With HSE06, we obtain for C replacing O, plus added H, near the interface of an amorphous SiO₂ layer on amorphous InGaZnO₄ (4.0 Å into the a-InGaZnO₄ from interface 1) (remark: one site in one model; shallow levels aren't counted; the passivant doesn't stay bonded at the defect; includes a wider rearrangement of the stack; its depth differs with its charge) a stable defect charge at EF − EV = 0, with EV that of a-InGaZnO₄ of 7 e and a most stable charge state when EF lies at the CBM of a-InGaZnO₄ of 5 e.